DFT results

r²SCAN+U+rVV10 predicts that Tl4VCl7 in C2/m has a separation of the two highest valence bands in the VBM spin channel of 0.14 eV.
r²SCAN+rVV10 gives CsI2Br in Pnma a single-crystal elastic constant C11 of 20.6 GPa, a single-crystal elastic constant C12 of 5.4 GPa, a single-crystal elastic constant C13 of 12.6 GPa, a single-crystal elastic constant C22 of 21.1 GPa, a single-crystal elastic constant C23 of 6.5 GPa and a single-crystal elastic constant C33 of 17.3 GPa.
r2SCAN gives Sr8IrIn2 in C2/m a single-crystal elastic constant C11 of 34.3 GPa, a single-crystal elastic constant C12 of 14.1 GPa, a single-crystal elastic constant C13 of 15.0 GPa, a single-crystal elastic constant C22 of 41.1 GPa, a single-crystal elastic constant C23 of 13.9 GPa and a single-crystal elastic constant C33 of 37.9 GPa.
r2SCAN gives ordered Rb0.5K0.5BF4 in R-3m an effective mass of electrons of 0.60 mₑ.
r2SCAN predicts that ordered Y3SiSe1.5S0.5 in C2/m has an average atomic basin volume of yttrium from Bader analysis of 16.0 Å^3, an average atomic basin volume of silicon from Bader analysis of 33.5 Å^3, an average atomic basin volume of selenium from Bader analysis of 32.5 Å^3 and an average atomic basin volume of sulfur from Bader analysis of 28.8 Å^3.
r2SCAN gives ScMgRh2 in Fm-3m a CIELAB lightness L* of 77, an a* of -3, a CIELAB yellow-blue coordinate b* of 6 and a chroma in the CIE L*a*b* colour space of 7.
r2SCAN gives Ti5TaFe4 in P4/mmm a volume of 13.7 Å^3/atom.
r2SCAN gives Sr2Mg4Ag3Zn in P-4m2 an E_f of -0.16 eV atom⁻¹.
r2SCAN predicts that TlRuV2O8 in C2/m has a hull distance of 22 meV per atom, an atomisation energy per atom of 5.27 eV atom⁻¹, a crystal density of 4.63 g cm⁻³ and a ΔE_f with SOC of -1.879 eV atom⁻¹.
r2SCAN gives Pd8BiTe2 in C2/m a worst-axis ρ_0λ of 26.6 ×10⁻¹⁶ Ω m².
r2SCAN gives ScVO4 in P21/c a DOS effective mass m_d* of the conduction band of 2.0 mₑ, a N_c at 300 K of 7.2e+19 per cm³, a spacing of the two lowest CBs of 0.29 eV, an effective mass (holes) of 2.3 mₑ, a DOS effective mass m*_DOS (holes) of 4.6 mₑ and an effective valence band density of states (300 K) of 2.5e+20 per cm³.
r2SCAN predicts that Ag2V3SeS6 in Amm2 has an electronic DOS at the Fermi energy of 0.048 per eV per atom.